Calculated properties

- (110) CuMoTi2 surface (space group #123), 4.5 Å film: r2SCAN mean density of states in a window of roughly ±0.2 eV centred on EF 0.928 states/eV per atom
- (001) CoGa2Ti surface (space group #63), 9.2 Å film: PBEsol mean density of states in a window of roughly ±0.2 eV centred on EF 0.479 states/eV per atom